Computed values

| Compound | Space group | Case | Functional | Mean NN distance [Å] | Film thickness t from the outermost nuclear positions [Å] | min. internuclear distance [Å] |
|---|---|---|---|---|---|---|
| Fe4CoPdNi2(100) surface | I4mm, tetragonal | 9.0 Å film | PBEsol | 2.437 | 7.356 | 2.363 |
| HfPd5In4(110) surface | P4/mmm, tetragonal | 4.7 Å film | r2SCAN | 2.726 | 2.886 | 2.648 |